Calculated properties

Compound, Symmetry, System, Method, Result
TaNbC2, #166, "+2.25% uniaxial strain along [0001], other dimensions held", MACE-MPA-0 (machine-learned potential), "energy relative to the unstrained cell 9.782 meV/atom; uniaxial stress, positive in tension 12.07 GPa"
RuRhCo2, #12, -, PET-OMat-S (machine-learned potential), shear modulus (Hill average) 122.2 GPa; Young's modulus (Hill average) 298.9 GPa; Poisson's ratio (Hill average) 0.224; longitudinal speed of sound in a polycrystal 5.667 km/s; transverse speed of sound in a polycrystal 3.382 km/s; elastic Debye temperature 480.1 K